* RbLi2As (rubidium lithium arsenide) [R-3m]: MACE-MPA-0 (machine-learned potential) incompressibility 21 GPa
* CaInSnH (calcium indium tin hydride) [P3m1]: PBEsol incompressibility 41 GPa
* Ba2CuZn intermetallic [R3m]: r2SCAN+D3(BJ) incompressibility 16 GPa
* Zn2Ge (zinc germanide) [Fm-3m]: PBEsol incompressibility 72 GPa
* TiNbSi [I4mm]: PBEsol incompressibility 169 GPa
* Ti3Cu intermetallic [Fm-3m]: MACE-MPA-0 (machine-learned potential) incompressibility 102 GPa
* NiPt5Co2 intermetallic [I4/mmm]: EAM (force field) incompressibility 252 GPa
* ZrVBi intermetallic [I4/mmm]: PBEsol incompressibility 85 GPa
* VAl intermetallic [P2_1/m]: PBEsol incompressibility 151 GPa
* ordered Ta0.75Nb0.25Al [Pm]: PBEsol incompressibility 160 GPa
* In2Al2PSb3 [P-4m2]: PBEsol incompressibility 53 GPa
* tetragonal PbTiO3 [P4mm]: PET-OMAD-S (machine-learned potential) incompressibility 76 GPa; vs experiment: bulk modulus 82.4 GPa (tetragonal perovskite, 298 K, Birch-Murnaghan fit with K0' fixed at 4, high-pressure X-ray diffraction)
* BaMnWO6 (barium manganese tungsten oxide) [P312]: PBEsol incompressibility 102 GPa
* K2NaSb [F-43m]: PET-OMat-S (machine-learned potential) incompressibility 15 GPa
* Rb4Au2HCl [P2/m]: HISS incompressibility 11 GPa
* ZnHg2SeTe2 [P3m1]: LDA incompressibility 52 GPa
* Zr2Co2BiSb (zirconium cobalt bismuth antimonide) [P-4m2], 1 + 1 superlattice: vdW-DF2 incompressibility 104 GPa
* Bi4Se4Br3Cl [Cm]: PET-MAD-S 1.6+D3(BJ) (machine-learned potential) incompressibility 23 GPa
* ScHfO (scandium hafnium oxide) [P4/nmm]: SevenNet-0 (machine-learned potential) incompressibility 160 GPa
* Rh3Cu intermetallic [P4/mmm]: PET-OMAD-S (machine-learned potential) incompressibility 250 GPa
* NbNi [P4/nmm]: PBEsol incompressibility 209 GPa
* SnPbGeSi [I2_12_12_1]: PET-OMAD-S (machine-learned potential) incompressibility 49 GPa
* CuAlSeTe [Cc]: PET-OMAD-S (machine-learned potential) incompressibility 62 GPa
* ordered Cd0.25Zn0.75Se0.5Te0.5 [Cm]: PET-MAD-S 1.6+D3(BJ) (machine-learned potential) incompressibility 52 GPa